DFT results

r2SCAN meta-GGA predicts that NaGaCr₂O₈ (sodium gallium chromium oxide) (space group No. 12) has a mean phonon frequency (Na) of 164 cm-1, a mean phonon frequency (Ga) of 216 cm-1, a mean phonon frequency (Cr) of 453 cm-1 and a mean phonon frequency (O) of 454 cm-1.
r2SCAN+rVV10 gives InAsS (space group No. 11) a mean phonon frequency of 156 cm-1, a Debye temperature of the mean phonon frequency of 299 K, a widest phonon gap of 0 cm-1, a zero point energy of 29.0 meV/atom and an isochoric specific heat at 298 K of 0.319 J/(g K).
r2SCAN+rVV10 gives AsS₂ (space group No. 4) a mean phonon frequency (As) of 162 cm-1 and a mean phonon frequency (S) of 241 cm-1.
r2SCAN meta-GGA gives half-Heusler LuPtSb (space group No. 216) a mean phonon frequency of 119 cm-1, a Debye temperature of the mean phonon frequency of 228 K, a widest phonon gap of 0 cm-1, a zero point energy of 22.1 meV/atom and an isochoric specific heat at 298 K of 0.148 J/(g K).